We ran DFT (PBEsol) on C1 Cu1 N2 (No. 63) (cell parameters taken from NiCN$_2$) (remark: doubtful: the cells may be in different spin or electronic states, so their differences needn't come from the stated change) and found that its frequency of the highest optical mode at Γ in the computed cell is 2004 1/cm. When Ba2 Ca1 Nb1 O9 Sr1 Ta1 (No. 156) is calculated with r2SCAN+D3(BJ), the frequency of the highest optical mode at Γ in the computed cell is 859.7 1/cm. We ran PET-MAD-S 1.6 (machine-learned potential) on Ca1 Pb3 S5 Sn1 (No. 44) and found that its frequency of the highest optical mode at Γ in the computed cell is 252.8 1/cm. We ran DFT (PBEsol) on normal spinel MgAl$_2$O$_4$ and found that its frequency of the highest optical mode at Γ in the computed cell is 746.0 1/cm. We ran PET-OMAD-S (machine-learned potential) on Cd2 Mg1 S1 Te2 (No. 5) and found that its frequency of the highest optical mode at Γ in the computed cell is 288.2 1/cm. When Ag2 Au2 S1 Se1 (No. 6) is calculated with DFT (r2SCAN), the frequency of the highest optical mode at Γ in the computed cell is 315.1 1/cm. When Ba1 O3 Ta1 (No. 221) is calculated with DFT (PBEsol), the frequency of the highest optical mode at Γ in the computed cell is 737.8 1/cm, the Poisson's ratio (Voigt–Reuss–Hill average) is 0.289, the longitudinal sound speed in the polycrystalline material is 6.023 km/s, the transverse sound velocity v$_t$ of the polycrystalline aggregate is 3.283 km/s and the Debye temperature derived from elastic moduli is 457.8 K. When H6 K1 Na4 Rb1 (No. 12) is calculated with DFT (r2SCAN), the frequency of the highest optical mode at Γ in the computed cell is 938.1 1/cm and the alloy formation enthalpy from the Immm parent compounds KNa$_2$H$_3$ and RbNa$_2$H$_3$ is 1.570 meV atom⁻¹.